Simulation summary

Task: estimate the r²SCAN result for YbCr2Si2 (100) [No. 139] (film 7.4 angstroms in thickness) (remark: 4f moments left out).
Answer: electronic density of states near the Fermi level (within about 0.2 eV) 0.524 states/eV per atom, spin polarization near the Fermi level -2.76 % and maximum atom-resolved spin moment 3.620 μ_B

Q: What does r²SCAN give for MoCo2 (001) [No. 63] (film 4.1 angstroms in thickness)?
A: The electronic density of states near the Fermi level (within about 0.2 eV) is 1.323 states/eV per atom, the spin polarization near the Fermi level is -11.94 % and the maximum atom-resolved spin moment is 1.615 μ_B.